When CaSc2O4 (space group Pnma) is calculated with r2SCAN, the hole effective mass in the heaviest direction is 4.68 m_e, the VB1–VB2 splitting at the VBM is 0.10 eV, the minimum energy separation to the next conduction band for states near the CBM is 0.20 eV, the smallest energy separation to the next band among states near the valence band maximum is 0.00 eV, the energy separation between the CBM and the opposite-spin conduction band edge is 0.00 eV and the magnitude of the exchange splitting of the valence band edge is 0.00 eV.

We ran r2SCAN+rVV10 on Sr2ZnTeO6 (space group I4/m) and found that its hole effective mass in the heaviest direction is 2.48 m_e, its VB1–VB2 splitting at the VBM is 0.26 eV, its minimum direct CB1–CB2 splitting near the CBM is 3.62 eV, its smallest energy separation to the next band among states near the valence band maximum is 0.00 eV, its energy separation between the CBM and the opposite-spin conduction band edge is 0.00 eV and its magnitude of the exchange splitting of the valence band edge is 0.00 eV.

When CrSb2S4I (space group C2/m, no. 12) is calculated with r2SCAN+rVV10 (remark: or more), the hole effective mass in the heaviest direction is 50 m_e.

We ran r2SCAN on LiSbS2 (space group Cc) and found that its hole effective mass in the heaviest direction is 0.47 m_e, its m*_DOS,h is 0.52 m_e, its VB1–VB2 splitting at the VBM is 0.75 eV, its smallest energy separation to the next band among states near the valence band maximum is 0.62 eV and its maximum electron or hole effective mass over all directions is 2.18 m_e.

We ran r2SCAN+rVV10 on In3AlSe4 (space group R3m, no. 160) and found that its hole effective mass in the heaviest direction is 1.84 m_e, its VB1–VB2 splitting at the VBM is 1.27 eV, its minimum energy separation to the next conduction band for states near the CBM is 0.26 eV, its smallest energy separation to the next band among states near the valence band maximum is 1.17 eV and its average effective mass of the heavier carrier is 0.37 m_e.

We ran r2SCAN on CsRbAsP2 (space group Fmmm) and found that its hole effective mass in the heaviest direction is 1.253 m_e, its VB1–VB2 splitting at the VBM is 1.01 eV and its electron Fermi surface complexity factor is 2.7.

When Al2SiCN2 (space group Imm2, no. 44) is calculated with r2SCAN, the hole effective mass in the heaviest direction is 7.57 m_e, the VB1–VB2 splitting at the VBM is 1.17 eV, the minimum direct CB1–CB2 splitting near the CBM is 2.67 eV and the smallest energy separation to the next band among states near the valence band maximum is 0.26 eV.

When BaPtV2O8 (space group C2/m, no. 12) is calculated with r2SCAN (remark: or more), the hole effective mass in the heaviest direction is 50 m_e.

We ran r2SCAN on silver monoxide (AgO) (space group P21/c, no. 14) and found that its hole effective mass in the heaviest direction is 2.73 m_e, its VB1–VB2 splitting at the VBM is 0.50 eV, its minimum energy separation to the next conduction band for states near the CBM is 0.65 eV, its smallest energy separation to the next band among states near the valence band maximum is 0.00 eV, its energy separation between the CBM and the opposite-spin conduction band edge is 0.00 eV and its magnitude of the exchange splitting of the valence band edge is 0.00 eV.

When delafossite LuAgO2 is calculated with r2SCAN, the hole effective mass in the heaviest direction is 1.18 m_e, the VB1–VB2 splitting at the VBM is 0.69 eV, the minimum energy separation to the next conduction band for states near the CBM is 3.86 eV and the smallest energy separation to the next band among states near the valence band maximum is 0.59 eV.

When CaSnSiO5 (space group C2/c) is calculated with r2SCAN, the hole effective mass in the heaviest direction is 21.96 m_e, the VB1–VB2 splitting at the VBM is 0.45 eV, the minimum energy separation to the next conduction band for states near the CBM is 2.56 eV and the smallest energy separation to the next band among states near the valence band maximum is 0.27 eV.

When YOI (space group P4/nmm) is calculated with r2SCAN, the hole effective mass in the heaviest direction is 2.63 m_e, the VB1–VB2 splitting at the VBM is 0.34 eV, the minimum energy separation to the next conduction band for states near the CBM is 0.00 eV, the smallest energy separation to the next band among states near the valence band maximum is 0.00 eV, the larger of the average electron and hole effective masses in r2SCAN is 1.70 m_e and the heavier-to-lighter carrier mean effective mass ratio (r2SCAN) is 2.41.

When monoclinic NaSbS2 (space group C2/c) is calculated with r2SCAN+rVV10, the hole effective mass in the heaviest direction is 0.84 m_e, the VB1–VB2 splitting at the VBM is 0.90 eV, the minimum energy separation to the next conduction band for states near the CBM is 0.00 eV, the smallest energy separation to the next band among states near the valence band maximum is 0.82 eV and the average effective mass of the heavier carrier is 0.38 m_e.

We ran r2SCAN+rVV10 on CuZnSn3P5 (space group P1, no. 1) and found that its hole effective mass in the heaviest direction is 1.29 m_e, its VB1–VB2 splitting at the VBM is 0.06 eV, its minimum energy separation to the next conduction band for states near the CBM is 1.81 eV, its smallest energy separation to the next band among states near the valence band maximum is 0.01 eV, its energy separation between the CBM and the opposite-spin conduction band edge is 0.00 eV and its magnitude of the exchange splitting of the valence band edge is 0.00 eV.

We ran r2SCAN on PbBrF (space group P4/nmm) and found that its hole effective mass in the heaviest direction is 1.10 m_e, its VB1–VB2 splitting at the VBM is 0.76 eV, its minimum energy separation to the next conduction band for states near the CBM is 1.59 eV, its smallest energy separation to the next band among states near the valence band maximum is 0.50 eV, its larger of the average electron and hole effective masses in r2SCAN is 1.09 m_e and its heavier-to-lighter carrier mean effective mass ratio (r2SCAN) is 2.59.

When Na2ZnGeO4 (space group Pc, no. 7) is calculated with r2SCAN, the hole effective mass in the heaviest direction is 22.05 m_e, the VB1–VB2 splitting at the VBM is 0.20 eV, the minimum energy separation to the next conduction band for states near the CBM is 3.26 eV and the smallest energy separation to the next band among states near the valence band maximum is 0.00 eV.